Computed values

Task: estimate the r²SCAN result for Al5 As1 Ga1 P5 (space group Cm) (+2% (001) biaxial strain).
Answer: strain energy Es 9.586 meV/atom and avg. in-plane stress (+ = tension) 3.595 GPa

Task: estimate the SG4 result for Al1 Cu2 Ge1 La2 (space group P-6m2) (in the La2Cu2GeSn lattice).
Answer: near-Fermi-level density of states (DOS, window half-width ≈ 0.2 eV) 0.908 states/eV per atom